Simulation summary

Q: What does ωB97M-V//ωB97X-D3(BJ) give for the gas-phase dissociation AlCl2Br⁻ → AlCl2 + Br⁻ (remark: not checked against measurements)?
A: The dissociation energy at 0 K is 2.31 eV.

Task: estimate the ωB97M-V//ωB97X-D3(BJ) result for the splitting of V(OH)4⁺ in vacuum into neutral V(OH)3 and the OH cation (remark: not checked against measurements).
Answer: dissociation energy at 0 K 8.62 eV

Task: estimate the ωB97M-V//ωB97X-D3(BJ) result for the gas-phase dissociation ScH(NHMe)2⁻ → ScH(NHMe) + NHMe⁻ (remark: not checked against measurements).
Answer: dissociation energy at 0 K 3.83 eV

Q: What does ωB97M-V//ωB97X-D3(BJ) give for SnCl4(OH2)⁻(g, loosely bound complex) → SnCl3(OH2)(g) + Cl⁻(g) (remark: not checked against measurements)?
A: The dissociation energy at 0 K is 2.37 eV.